Calculated properties

rev-vdW-DF2 gives a neutral S vacancy in CoSO [P3m1] (27-atom cell) a mean outward relaxation of the nearest neighbours around the defect of 0.120 angstrom and a largest displacement of a host atom of 0.141 angstrom. LDA gives a 2D slab of 1T-CrTe2 (layer count 3) an average DOS within approximately ±0.2 eV of the Fermi level of 0.590 states/eV per atom, a spin polarization near the Fermi level of 51.01 % and a maximum atom-resolved spin moment of 3.252 μ_B. PBEsol predicts that rock-salt ZnO(001) surface (film thickness 10.7 Å) has a computed energy band gap of 0.80 eV. In the lab, bulk ZnO (wurtzite, P63mc) shows a band gap of 3.2 eV. PET-OMAD-S (machine-learned potential) predicts that Cd substituting for Bi in PdBi [P63/mmc] (1 in 16) has a ΔE_sub of 0.34 eV.